First-principles data

When tetragonal LuScSi (space group I4/mmm, tetragonal) (-3% equibiaxial strain in (001)) is calculated with r2SCAN, the εzz (z normal to the (001) plane) is 1.235 %. When UNiP2 (space group P4/nmm) (+0.5% biaxial strain in the (001) plane) is calculated with PBEsol, the εzz (z normal to the (001) plane) is -0.630 %. When tetragonal silver gallium ditelluride (space group I-42d, tetragonal) (+1.5% equibiaxial strain in (001)) is calculated with HSE06, the εzz (z normal to the (001) plane) is -1.934 %. We ran r2SCAN on tetragonal YAu2GaAl (space group P4/nmm, tetragonal) (+1.6% equibiaxial strain in (001)) and found that its εzz (z normal to the (001) plane) is -2.012 %.